First-principles data

Calculations on the Ta_Zn defect in ZnInGaO4 (R3m) (ordered host, 1×10²⁰ defects per cm³ in charge state +3, at 300 K, within the RTA, excluding free-carrier scattering) with r2SCAN + T-matrix and Boltzmann transport (remark: this method missed its lab check on dopants that give free carriers; the defect's scattering is probably a little low; the real, disordered material conducts heat much less well) yield a phonon MFP Λ at κ_cum/κ_L = 50% of 250 nm.